First-principles data

At the r²SCAN+D3(BJ)-ATM level, Zr<sub>3</sub>C<sub>2</sub>N (P6<sub>3</sub>/mcm) (remark: doubtful: it includes the strain energy of another functional's geometry) shows a ΔE vs. P6322 order of -16.98 meV atom⁻¹.